tetragonal TiRh8 (I4/mmm), (110) surface plane, 22.8 Å thick; DFT-PBEsol; surface energy 2.6 J/m²
rhombohedral LiSn3BiTe5 (R3m), (11-20) surface plane, 6.6 Å thick; DFT-HSE06; surface energy 0.4 J/m²